Computed values

Formula & System & Theory & Remark & in-plane cation–anion polar displacement magnitude δ∥ at the film center [Å] & Absolute value of the out-of-plane polar displacement u_OOP (cations relative to anions, slab centre) [Å] \\
\hline
a free-standing (100) film of 6 cation layers cut from non-polar orthorhombic (Pbcn) ZrO2 & indexed on a 5.0 × 5.6 × 5.2 Å cell, with 1 HF taken up on each face per 29 Å² cell & r2SCAN+rVV10 & not checked against measurements; the Pbcn crystal isn't quite a minimum & 0.171 & 0.000 \\